When PtPdBr8 (space group Imm2, no. 44) is calculated with RPBE, the lowest optical phonon frequency at Γ (imaginary shown as negative) is 13.86 cm^-1.
When Fe3P2O10 (space group C2/m, no. 12) (+2% uniaxial strain along [100], other dimensions held) is calculated with MACE-MPA-0 (machine-learned potential), the energy relative to the unstrained structure is 2.020 meV atom⁻¹ and the uniaxial normal stress (compression negative) is 2.633 GPa.
When delafossite CuInO2 (+0.8% biaxial strain in the (11-20) plane) is calculated with PBEsol+D3, the calculated band-gap energy is 0.21 eV.
We ran MACE-MPA-0+D3(BJ) (machine-learned potential) on K2LaYTe4 (space group C2/m, no. 12) and found that its formation energy from the elements is -1.45 eV per atom.
We ran SCAN on LaNi2P2 (space group I4/mmm) (+2% uniaxial strain along [110]) (remark: doubtful: it relaxed to a cell whose proportions differ from the given one's by over 8%) and found that its average DOS within approximately ±0.2 eV of the Fermi level is 0.531 states/eV per atom, its energy relative to the unstrained structure is 2.497 meV atom⁻¹ and its uniaxial normal stress (compression negative) is 2.241 GPa.
We ran RPBE on V3O2F4 (space group Pmn21, no. 31) (on the lattice of Mn3O2F4) and found that its magnetic moment per atom is 0.78 Bohr magnetons per atom.
We ran PET-OMAD-S (machine-learned potential) on cubic WO3 (-3% uniaxial strain along [110]) and found that its lowest optical phonon frequency at Γ (imaginary shown as negative) is -208.2 cm^-1.
We ran GFN1-xTB (tight binding) on PtS2 (space group P-3m1, no. 164) (-1.6% biaxial strain in the (0001) plane) and found that its energy relative to the unstrained structure is 0.427 meV atom⁻¹ and its direction-averaged in-plane stress σip (positive for tension) is -0.111 GPa.
We ran DFT (PBEsol) on SrNbO3 (space group Pm-3m, no. 221) (on the lattice of SrTiO3) (remark: doubtful) and found that its average DOS within approximately ±0.2 eV of the Fermi level is 0.208 states/eV per atom.
When CdHgSTe (space group R3m, no. 160) (+1.5% biaxial strain in the (0001) plane) is calculated with PET-OMAD-S (machine-learned potential), the average volume per atom is 30.1 Å^3/atom.
When GaAl2As3 (space group I-4m2, no. 119) (+1% uniaxial strain along [001]) is calculated with GFN1-xTB (tight binding), the energy relative to the unstrained structure is 0.359 meV atom⁻¹ and the uniaxial normal stress (compression negative) is 0.507 GPa.
When hexagonal La2O3 (space group P-3m1) is calculated with PW91, the calculated band-gap energy is 3.84 eV. When La2O3 (P-3m1) is measured, the band gap is 6.0 eV.
When wurtzite Si0.5Ge0.5 (+1% biaxial strain in the (0001) plane) is calculated with GFN1-xTB (tight binding), the energy relative to the unstrained structure is 2.307 meV atom⁻¹ and the direction-averaged in-plane stress σip (positive for tension) is 1.564 GPa.
When PbGe (space group P63mc, no. 186) (+1.5% biaxial strain in the (11-20) plane) is calculated with LAK, the average volume per atom is 35.3 Å^3/atom.
When CoCu3 (space group Pmm2) is calculated with rSCAN, the average DOS within approximately ±0.2 eV of the Fermi level is 0.481 states/eV per atom, the DOS spin polarization near EF is -41.66 % and the largest on-site spin moment is 1.877 Bohr magnetons.
When AgAuCo2In8 (space group P422, no. 89) is calculated with PET-OMat-S (machine-learned potential), the lowest optical phonon frequency at Γ (imaginary shown as negative) is 35.18 cm^-1.
We ran mBJ on InScO3 (space group R3m, no. 160) and found that its calculated lowest direct band-gap energy E_dir is 4.263 eV.
We ran PET-MAD-S 1.6 (machine-learned potential) on SnSiO4 (space group Pmn21) (-1.2% biaxial strain in the (001) plane) and found that its average volume per atom is 9.8 Å^3/atom.
When Rb2VPAs (space group Immm, no. 71) (at 1.5 GPa) is calculated with DFT (PBEsol), the average volume per atom is 25.9 Å^3/atom.
We ran SevenNet-0+D3(BJ) (machine-learned potential) on CuAg2TeS3I (space group Cm) (remark: without LO-TO splitting) and found that its highest-frequency Γ mode without LO–TO splitting is 317 cm^-1.
When Tl2In2V2O7 (space group P-3m1, no. 164) is calculated with r2SCAN meta-GGA, the magnetic moment per atom is 0.00 Bohr magnetons per atom.
We ran DFT (PBEsol) on Rb2BiPb3 (space group R-3m, no. 166) and found that its calculated band-gap energy is 0.00 eV.
When Bi2O2Se (space group I4/mmm, no. 139) (-0.8% uniaxial strain along [001]) is calculated with PBE+D3(BJ), the energy relative to the unstrained structure is 0.459 meV atom⁻¹ and the uniaxial normal stress (compression negative) is -0.849 GPa.
We ran HSE06 hybrid DFT on hexagonal InN and found that its calculated lowest direct band-gap energy E_dir is 0.692 eV. As measured, InN (P63mc) has a band gap of 0.67 eV.